Calculated properties

When NbBi in I41md (+1.6% biaxial strain in the (001) plane) is calculated with GGA-PBE, the strain energy per atom is 6.738 meV per atom and the average in-plane stress (tensile positive) is 2.981 GPa.
When Ta2NbWC4 in P-6m2, no. 187 ((0001)-plane biaxial strain: -2%) is calculated with MACE-MPA-0 (machine-learned potential), the strain energy per atom is 17.82 meV per atom and the average in-plane stress (tensile positive) is -13.44 GPa.
When α-cristobalite SiO2 in P41212 (+1.2% biaxial strain in the (001) plane) is calculated with GGA-PBE, the strain energy per atom is 0.405 meV per atom and the average in-plane stress (tensile positive) is 0.707 GPa.
When GeSiO4 in Cmmm (-1% uniaxial strain along [001]) is calculated with PBE+D3(BJ), the strain energy per atom is 1.415 meV per atom and the uniaxial stress (+ tensile, − compressive) is -5.034 GPa.
We ran PET-OMAD-S (machine-learned potential) on CdZnSi2O6 in R3, no. 146 (ε_[1-100] = -3%, uniaxial) and found that its strain energy per atom is 7.755 meV per atom and its uniaxial stress (+ tensile, − compressive) is -8.320 GPa.
We ran GGA-PBE on HZO (HfZrO4) in I41/a, no. 88 (+3% equibiaxial strain in (001), other strain components zero) and found that its strain energy per atom is 33.01 meV per atom and its average in-plane stress (tensile positive) is 14.79 GPa.
When WMo in Cmmm, no. 65 (+1.5% equibiaxial strain in (010), other strain components zero) is calculated with LAK (remark: doubtful), the strain energy per atom is 13.54 meV per atom.
When W2S3Se in P3m1, no. 156 (+1% equibiaxial strain in (0001), other strain components zero) is calculated with PET-OMAD-S+D3(BJ) (machine-learned potential), the strain energy per atom is 3.300 meV per atom and the average in-plane stress (tensile positive) is 3.027 GPa.
We ran PET-OMat-S (machine-learned potential) on MoSb2 in Pnnm (+1.6% biaxial strain in the (001) plane) and found that its strain energy per atom is 5.885 meV per atom and its average in-plane stress (tensile positive) is 2.283 GPa.
When delafossite copper aluminum oxide in R-3m, no. 166 ((0001)-plane biaxial strain: -2.4%) is calculated with GGA-PBE, the strain energy per atom is 13.54 meV per atom and the average in-plane stress (tensile positive) is -8.882 GPa.
When LaYAl2O6 in Imm2, no. 44 (sheared by +3.6% between the [001] and [100] axes) is calculated with PET-OMAD-S (machine-learned potential), the strain energy per atom is 3.194 meV per atom and the shear stress τ is 2.760 GPa.
When Ga3ScO6 in Cm, no. 8 ((001)-plane biaxial strain: -2.4%) is calculated with GFN1-xTB (tight binding), the strain energy per atom is 9.452 meV per atom and the average in-plane stress (tensile positive) is -5.968 GPa.
When a free-standing 2D crystal of TiSnSSe3 (uniaxially strained by -2% along a shortest lattice vector) is calculated with GGA-PBE (remark: doubtful), the strain energy per atom is 2.182 meV per atom.
We ran SevenNet-0 (machine-learned potential) on MnFeNi2 in Pmmm, no. 47 ((001)-plane biaxial strain: +1.6%) (remark: not the ground state) and found that its strain energy per atom is 4.408 meV per atom and its average in-plane stress (tensile positive) is 3.720 GPa.
We ran MACE-MPA-0 (machine-learned potential) on Sr2ZrRuO6 in P4/mbm, no. 127 (+2% uniaxial deformation along [110], cell otherwise fixed) and found that its strain energy per atom is 3.739 meV per atom and its uniaxial stress (+ tensile, − compressive) is 4.358 GPa.
When SiGe in Pmma, no. 51 (+2.4% equibiaxial strain in (100), other strain components zero) is calculated with r²SCAN+rVV10, the strain energy per atom is 16.10 meV per atom and the average in-plane stress (tensile positive) is 4.791 GPa.
We ran PBE+D3(BJ) on HfSnS2Se2 in P3m1, no. 156 ((0001)-plane biaxial strain: -1.2%) and found that its strain energy per atom is 3.379 meV per atom and its average in-plane stress (tensile positive) is -1.852 GPa.
We ran r2SCAN meta-GGA on Rb2AgInCl6 double perovskite (-1.5% equibiaxial strain in (001), other strain components zero) and found that its strain energy per atom is 3.600 meV per atom and its average in-plane stress (tensile positive) is -1.257 GPa.
We ran SevenNet-l3i5 (machine-learned potential) on HfZrN2 in P4/mmm, no. 123 ((001)-plane biaxial strain: +3%) and found that its strain energy per atom is 33.17 meV per atom and its average in-plane stress (tensile positive) is 13.76 GPa.
We ran GGA-PBE on SnGeSi2O8 in P1, no. 1 (ε_[001] = +0.8%, uniaxial) and found that its strain energy per atom is 0.249 meV per atom and its uniaxial stress (+ tensile, − compressive) is 0.757 GPa.
We ran PET-OMat-S (machine-learned potential) on wurtzite gallium nitride ((11-20)-plane biaxial strain: +2.4%) and found that its strain energy per atom is 15.38 meV per atom and its average in-plane stress (tensile positive) is 8.416 GPa.
When InAl2P3 in P3m1 (+1% uniaxial strain along [1-100]) is calculated with LAK, the strain energy per atom is 0.848 meV per atom and the uniaxial stress (+ tensile, − compressive) is 1.226 GPa.
When InGa2Al5N8 in P-42m (-1% biaxial strain in the (001) plane) is calculated with GGA-PBE, the strain energy per atom is 1.916 meV per atom and the average in-plane stress (tensile positive) is -2.562 GPa.
When In4PAsSb2 in I-4, no. 82 ((001)-plane biaxial strain: +0.75%) is calculated with DFT-LDA, the strain energy per atom is 0.715 meV per atom and the average in-plane stress (tensile positive) is 0.525 GPa.